formula & space group & functional & remark & ΔH$_{mix}$ relative to PtSi (Pnma) and PtGe (Pnma) [meV/atom] \\
\hline
Pt$_4$Si$_3$Ge & Pm & AM05 & doubtful: it includes the strain energy of another functional's geometry & 5.128 \\